First-principles data

1. monoclinic Na₃AlTe₃ (P2₁/c, no. 14): HSE calculated E_gap 2.87 eV
2. α-Zn₂V₂O₇ (C2/c, no. 15), (11-1) slab: r²SCAN surface energy per unit area 0.55 J/m2
3. trigonal Ba₆N₃Br₂F (P-3m1, no. 164): r²SCAN calculated E_gap 1.25 eV
4. trigonal HfTa₃C₂ (P-3m1, no. 164): r²SCAN mean atomic volume 14.4 Å³/atom
5. orthorhombic Cu₂SnSeS₂ (Cmc2₁, no. 36), (110) slab: r2SCAN+rVV10 surface energy per unit area 0.48 J/m2
6. bradleyite (Na₃Mg(CO₃)(PO₄)): r2SCAN+U modulus of elasticity in shear 22.1 GPa, E 60 GPa
7. Janus SnSeS, (0001) slab: r2SCAN+rVV10 surface energy per unit area 0.15 J/m2
8. GeSi7 (R3m): r²SCAN B0 94 GPa
9. tetragonal AgAlTe₂ (I-42d, no. 122): HSE E_f -0.50 eV atom⁻¹
10. perovskite CaRuO₃: r²SCAN modulus of elasticity in shear 83 GPa, E 219 GPa
11. inverse spinel NiFe₂O₄ (Imma, no. 74), (110) slab: r2SCAN+U surface energy per unit area 1.52 J/m2
12. half-Heusler ScPdSb (F-43m, no. 216): r²SCAN net magnetization 0.00 μB per atom
13. orthorhombic SiNF (Pmn2₁, no. 31): r2SCAN+rVV10 mean atomic volume 11.2 Å³/atom
14. monoclinic Li₂In(HPO₄)(PO₄) (P2₁, no. 4), (101) slab: r²SCAN ionization potential (IP) 7.17 eV
15. O'3-NaNiO₂ (C2/m, no. 12): r2SCAN+U net magnetization 0.00 μB per atom
16. C15 YIr₂ (Fd-3m, no. 227): GGA-PBEsol modulus of elasticity in shear 97 GPa, E 252 GPa